DFT results

According to r2SCAN+rVV10, Zr₃S₂Te₄ [P3m1, no. 156] (remark: without LO-TO splitting) has a top optical phonon of 289 cm⁻¹.
At the r2SCAN+rVV10 level, intermetallic ScZrCo₄ [F4̄3m, no. 216] shows a density of states within about 0.2 eV of the Fermi level of 1.009 states/eV per atom.